DFT results

[PBEsol ΔSCF on r2SCAN+rVV10 geometries] bare Ir(111), surface Ir atom (bonded to 9 Ir, and to F of the adsorbate; level with the adsorbate-free surface's top heavy atom; one of 3 alike) beside reacted ClF3 (split into Cl (on Ir) and 3 × F (on Ir)), coverage 0.98 per nm² (remark: its lab check passed, but had no case like this; other products may be lower): core-level Ir 4f7/2 binding energy (from the Fermi level, calibrated to one measured line) = 60.95 eV, core-level Ir 4f7/2 binding-energy shift (relative to the substrate's own line) = 0.14 eV